crystal & case & theory & remark & result \\
\hline
otherwise H-terminated Ge(001)-(2×1) & reaction Cl* + H* → HCl(g) (recombinative desorption) at the two atoms of one dimer (Ge-Cl and Si-H), 2.56 nm² surface cell & r2SCAN+rVV10 & the saddle may be that of another motion & Cl-H distance at the transition state (a bond that the reaction forms) 1.28 Å; Si-H distance at the transition state (a bond that the reaction breaks) 3.96 Å; Ge-Cl distance at the transition state (a bond that the reaction breaks) 3.05 Å; lower bound on the transition state's imaginary frequency 112 cm-1 \\
otherwise clean Ge(001)-2×1 at ε∥ = −3.0% & reaction Cl* + H* → HCl(g) (recombinative desorption) at the two atoms of one dimer (Ge-Cl and Ge-H), 2.41 nm² surface cell & r2SCAN+rVV10 & - & Cl-H distance at the transition state (a bond that the reaction forms) 1.46 Å; Ge-H distance at the transition state (a bond that the reaction breaks) 1.99 Å; Ge-Cl distance at the transition state (a bond that the reaction breaks) 2.58 Å; lower bound on the transition state's imaginary frequency 229 cm-1 \\
otherwise H-terminated Si(001)-(2×1) & reaction SiH2Cl* + H* → SiH2* + HCl(g) (elimination from an adsorbed fragment; the group's Cl leaves with the other site's H, and its Si atom bonds to that site) at neighbouring atoms of two dimers in one row (Si-SiH2Cl and Si-H), 2.36 nm² surface cell & r2SCAN+rVV10 & - & Cl-H distance at the transition state (a bond that the reaction forms) 1.89 Å; Si-Si distance at the transition state (a bond that the reaction forms) 2.80 Å; Si-Cl distance at the transition state (a bond that the reaction breaks) 2.77 Å; Si-H distance at the transition state (a bond that the reaction breaks) 1.71 Å; lower bound on the transition state's imaginary frequency 475 cm-1 \\
otherwise H-terminated 4H-SiC(0001) with bilayer steps & reaction SiH2Cl* + H* → SiH2* + HCl(g) (elimination from an adsorbed fragment; the group's Cl leaves with the other site's H, and its Si atom bonds to that site) at an atom of a step's edge and a top atom bonded to it (C-SiH2Cl and Si-H), 2.62 nm² surface cell & r2SCAN+rVV10 & - & Cl-H distance at the transition state (a bond that the reaction forms) 1.65 Å; Si-Si distance at the transition state (a bond that the reaction forms) 2.35 Å; Si-Cl distance at the transition state (a bond that the reaction breaks) 2.86 Å; Si-H distance at the transition state (a bond that the reaction breaks) 1.95 Å; lower bound on the transition state's imaginary frequency 769 cm-1 \\